Calculated properties

[PBEsol+DMFT] B19 VPt: largest lasting moment of a d shell in the paramagnet = 0.490 μB, largest instantaneous moment of a d shell = 1.974 μB, mass enhancement of the quasiparticles = 1.494